Computed values

| Crystal | System | Method | Remark | Initial-state In 1s binding-energy shift (relative to its element's mean in the defect-free film) [eV] | Initial-state In 1s binding-energy shift (relative to the same atom without the defect) [eV] |
|---|---|---|---|---|---|
| amorphous InGaZnO4 generated with a cooling rate of 3 K/ps | In atom (bonded to 4 O; to 5 O without the defect; 3.79 Å from the defect) at an O vacancy (charge 0; the missing O was bonded to 1 In, 1 Ga and 2 Zn; nearest metals Ga at 1.6 Å, Zn at 1.9 Å, Zn at 2.5 Å, In at 2.5 Å and Ga at 3.5 Å) | DFT (r2SCAN) | not checked against measurements; a learned potential made the glass; with the core hole its sign may differ | -0.05 | 0.09 |